Calculated properties

MgZn3La4Sn4 in C2/m
functional: PET-OMat-S (machine-learned potential)
transverse speed of sound in a polycrystal: 2.154 km/s
elastic Debye temperature: 237.0 K